Calculated properties

Rh2AlIn in R-3m, rhombohedral, 4 + 4 superlattice; r²SCAN; N(E) within ~0.4 eV of E_F: 0.386 states/eV per atom
L21 NbCo2Ga; MS1; N(E) within ~0.4 eV of E_F: 0.270 states/eV per atom; spin polarization around the Fermi energy: 65.78 %; maximum atom-resolved spin moment: 1.148 μB